Simulation summary

formula	symmetry	system	method	D(E) averaged from about 0.2 eV below to about 0.2 eV above EF [states/eV per atom]
La2RhSn4(1 1 0) surface	Amm2, no. 38	slab thickness = 8.1 Å	r2SCAN	0.636
Y3NiSn5(10-10) surface	P-62m, no. 189	slab thickness = 13.3 Å	HSE06	0.377
Ir3Rh2(1 1 0) surface	I4/mmm, no. 139	slab thickness = 5.7 Å	r²SCAN+SOC	1.317
VCuAl	-	(001) surface slab, ≈8 Å thick, Cu → Au substitution at the outermost Cu sites	WC	0.700
W2Mo3	-	(110) surface slab, thickness: approx. 9 Å	HSE06	0.567
La2RhGa	P21/m	-	SG4	0.813
YPdGe2	Cmcm, no. 63	-	r2SCAN	0.302
Co3Ga2Ge2(1 0 0) surface	Immm, no. 71	slab thickness = 3.9 Å	optB88-vdW	0.788